InAlPSb in No. 160, neutral antisite Al on the In sublattice (Al_{In}), 28-atom cell, from the pure elements by DFT-LDA → defect formation enthalpy ΔHf -0.57 eV